First-principles data

1. monoclinic hafnium dioxide, N_i-Ta_Hf complex, charge -3, spin 1/2, about C1 symmetry, nucleus: O with 3 Hf at 2.04 to 2.19 Å, part of the defect, 3.21 Å from the atom with the most spin: HSE06 ¹⁷O isotropic hyperfine coupling constant -8.77 MHz, anisotropic part b of the ¹⁷O hyperfine interaction (A∥ = a_iso + 2b) -4.39 MHz, ¹⁷O quadrupole coupling constant 2.05 MHz, asymmetry parameter of the electric-field-gradient (EFG) tensor 0.89, atomic spin population (Voronoi partitioning) 0.035 electrons, atomic s spin population ρs (PAW sphere) 0.001 electrons
2. monoclinic zirconium oxide, Sr_Zr-C_O complex, charge -1, spin 1/2, on the O site with 3 Zr at a mean 2.09 Å, about C1 symmetry, nucleus: O with 4 Zr at 2.13 to 2.27 Å, 2.71 Å from the atom with the most spin: HSE06 ¹⁷O isotropic hyperfine coupling constant -5.72 MHz, anisotropic part b of the ¹⁷O hyperfine interaction (A∥ = a_iso + 2b) -1.85 MHz, ¹⁷O quadrupole coupling constant -0.87 MHz, asymmetry parameter of the electric-field-gradient (EFG) tensor 0.45, atomic spin population (Voronoi partitioning) 0.013 electrons, atomic s spin population ρs (PAW sphere) 0.001 electrons